Calculations on Al22Mg7O40 [Cm] with r2SCAN yield a K0 of 203 GPa.

With r2SCAN, we obtain for ScLiSe2 [R-3m] a V/N of 20.6 Å^3/atom.

Calculations on ZrCu4Te4 (101) [I-42m] with r2SCAN+rVV10 (remark: may be polar) yield a surface energy of 0.68 J m-2.

Calculations on SnMnZnO4 (100) [P4_122] with r2SCAN+U yield a surface energy of 1.31 J m-2.

With r2SCAN, we obtain for In2Fe5Si [I4/mmm] a calculated Eg of 0.00 eV.

With HSE06, we obtain for Bi2CaO4 [C2/m] an E_f of -1.67 eV atom⁻¹.

With the study of a defect (r2SCAN+rVV10, against HSE06's band edges), we obtain for a Li interstitial (Li_i) in alacranite (As8S9) a defect formation energy E_f (EF at midgap, most favorable chemical potentials) of 0.72 eV and a formation energy of the interstitial with the Fermi level at midgap, referenced to the pure element of -1.61 eV.

Calculations on Ag16Mg7SnO32 [I-4] with r2SCAN yield a total magnetic moment per atom of 0.00 μB/atom.

Calculations on Sr2Pd3Sb2As [Immm] with r2SCAN yield a calculated Eg of 0.00 eV.

Experiment gives CaCN2 (R-3m) a density of 2.29 g/cm³ (trigonal, 293 K). Calculations on CaCN2 [R-3m] with r2SCAN yield a density of 2.30 g/cc, an E_compound − E_competing phases of -453 meV per atom and a cohesion energy of 5.84 eV atom⁻¹.

Calculations on Sn5La12S28 [P1] with the study of doping limits (r2SCAN+rVV10, against HSE06's band edges) yield an n-type doping limit (E_CBM − EF) of 0.42 eV and a p-type doping limit above the VBM of 1.01 eV.

Calculations on CoSc2Si2 [C2/m] with PBEsol yield a V/N of 15.7 Å^3/atom.

In the lab, TeO2 (P41212) shows a cohesive energy of 241.8 kcal/mol, or 3.495 eV per atom. In the lab, TeO2 (α (paratellurite), P41212) shows a density of 6 g/cm³ (single crystal). With r2SCAN, we obtain for γ-TeO2 [P2_12_12_1] a density of 5.58 g/cc, an E_compound − E_competing phases of -64 meV per atom and a cohesion energy of 3.71 eV atom⁻¹.

With r2SCAN+U, we obtain for Mn2As2O7 [C2/m] a site magnetic moment (max.) of 4.24 μB, a saturation magnetic polarisation Js of 0.00 T and a lowest energy among non-FM spin configurations, referenced to FM of -5 meV per magnetic atom.

With r2SCAN, we obtain for CoBaSi2 [Cmcm] a site magnetic moment (max.) of 1.36 μB, a saturation magnetic polarisation Js of 0.00 T, a spin polarization ratio at the Fermi energy (absolute value) of 0.00 % and a lowest energy among non-FM spin configurations, referenced to FM of -36 meV per magnetic atom.

With HSE06, we obtain for TiGdSbO6 [Pna2_1] a calculated smallest direct band-gap energy Eg,dir of 4.51 eV.

Calculations on RhBi24Sb7Se48 [Cm] with r2SCAN+rVV10 yield a V/N of 29.1 Å^3/atom.

Calculations on Mo7IrSe16 [P1] with r2SCAN+rVV10 yield a V/N of 20.8 Å^3/atom.

Calculations on Ir5VSc2B2 [P4/mbm] with r2SCAN yield a total magnetic moment per atom of 0.00 μB/atom.

Calculations on GaInZnO4 [R3m] with r2SCAN yield an E_f of -1.88 eV atom⁻¹.

With the RPA on parting layers (on PBEsol's orbitals, with r2SCAN+D4's spacing and relaxation), we obtain for GeAsSe [Pnna] a RPA exfoliation energy of 17.6 meV/Å².

Calculations on kesterite ZnAg2SiSe4 with r2SCAN+rVV10 yield a proportion of the equilibrium crystal habit covered by {001} faces of 0.0 %.

With r2SCAN+rVV10, we obtain for HgAg2Ca2 [C2/m] a V/N of 23.9 Å^3/atom.

With r2SCAN+rVV10, we obtain for BiLaBa2O6 [C2/m] an E_f of -2.67 eV atom⁻¹.